{"compound": "KCl3", "space_group": "Pnma", "method": "HSE", "calculated band gap [eV]": 4.23}
{"compound": "Mn3SeS2", "space_group": "Imm2, No. 44", "method": "r2SCAN+rVV10", "volume [Å³/atom]": 22.1}
{"compound": "DyTl3", "space_group": "P4/mmm, No. 123", "method": "r²SCAN", "remark": "4f moments left out", "net moment [μB/atom]": 0.00}
{"compound": "LaAc2Bi3Te2", "space_group": "I4/mmm, No. 139", "system": "wavelength: 633, thickness: 10", "method": "GGA-PBEsol", "chroma C*": 5, "share of sunlight that a flat surface absorbs [%]": 53, "share of daylight that a film 10 nm thick passes [%]": 32, "width of the hyperbolic range of photon energy [eV]": 0.87}
{"compound": "defect chalcopyrite ZnGa2Te4", "system": "temperature: 300, bands: hse06, carriers: holes, doping: 19", "method": "r2SCAN's bands fitted to HSE06's (with spin-orbit coupling)", "band gap of the bands used, in HSE06 with spin-orbit coupling [eV]": 1.59}
{"compound": "Ca2HgN", "space_group": "P63/mmc, No. 194", "method": "r2SCAN+rVV10", "volume [Å³/atom]": 21.2}
{"compound": "TlFeS2", "space_group": "C2/m, No. 12", "method": "r2SCAN, averaged at 300 K", "mean hole mass [mₑ]": 1.86}
{"compound": "CaPtGe", "space_group": "Pnma, No. 62", "method": "r²SCAN", "width of the hyperbolic range of photon energy [eV]": 0.00, "chroma C*": 19, "lightness L*": 76, "redness a*": 1, "yellowness b*": 19, "least plasma energy over polarisations [eV]": 3.28}
{"compound": "NbSe2Cl2", "space_group": "P-1, No. 2", "method": "r2SCAN+rVV10", "lowest optical vibration at Γ [cm⁻¹]": 72, "highest vibration at Γ, with the longitudinal shift [cm⁻¹]": 355}
{"compound": "Lu4Nb3VO16", "space_group": "P2", "method": "r2SCAN+rVV10", "net moment [μB/atom]": 0.00}
{"compound": "CaY2Te2Br4", "space_group": "C2/m, No. 12", "method": "r2SCAN+rVV10", "density-of-states mass of the electrons [mₑ]": 1.96, "electron mass in the lightest direction [mₑ]": 0.61, "electron mass in the heaviest direction [mₑ]": 1.23, "electrons' distance to the next band at their edge [eV]": 0.49, "density-of-states mass of the holes [mₑ]": 1.88, "hole mass in the lightest direction [mₑ]": 0.28}
{"compound": "BaH2", "space_group": "P63/mmc", "method": "HSE06+D3", "calculated band gap [eV]": 1.63}